DFT results

ordered SrNiSn₀.₅Ge₁.₅ (Cm, monoclinic) | HSEsol | N(E) within ~0.4 eV of EF 0.373 states/eV per atom
ordered TaW₀.₅Mo₀.₅Se₄ (P1, triclinic), neutral antisite molybdenum on the selenium sublattice (site 7 of 8), 24-atom cell | TM | N(E) within ~0.4 eV of EF 0.353 states/eV per atom
MnFeB2 (Amm2), neutral Fe-on-Mn antisite, 24-atom cell | DFT-HSE06 | N(E) within ~0.4 eV of EF 0.207 states/eV per atom | spin polarization P close to the Fermi level -8.32 % | cell spin magnetic moment 29.84 μB | highest spin moment of any atom 2.992 μB
Cu₆ZnGa (P6̄m2, hexagonal), gold-for-copper substitution (site 1 of 2), 1 in 18 | DFT-r2SCAN | N(E) within ~0.4 eV of EF 0.280 states/eV per atom
Ca₂NiSn₂ (C2/m, monoclinic), aluminum-for-tin substitution (9-fold site), 1 in 12 | optPBE-vdW | N(E) within ~0.4 eV of EF 0.584 states/eV per atom
ordered Sn₀.₅Si₂.₅C (Pmm2, orthorhombic) | DFT-HSE06 | N(E) within ~0.4 eV of EF 0.214 states/eV per atom
Bi2Te3-type In2Te3 (R-3m), Se substituting for In, 1 in 14 | DFT-HSE06 | N(E) within ~0.4 eV of EF 0.147 states/eV per atom
HfGa2Al3 (P-4m2) | optPBE-vdW | N(E) within ~0.4 eV of EF 0.382 states/eV per atom
infinite-layer SrCuO2 (P4/mmm) | DFT-r2SCAN | N(E) within ~0.4 eV of EF 0.179 states/eV per atom
ordered Hf₂Sn₀.₅Ge₀.₅ (P4/mcc, tetragonal) | HSE03 | N(E) within ~0.4 eV of EF 0.342 states/eV per atom
NbRh₂Al₃ (P4/mmm, tetragonal), tin-for-aluminum substitution (8-fold site), 1 in 12 | r2SCAN+SOC | N(E) within ~0.4 eV of EF 0.426 states/eV per atom
Ga₂In₂B₂AsSb₅ (Pmm2, orthorhombic) | SCAN | N(E) within ~0.4 eV of EF 0.046 states/eV per atom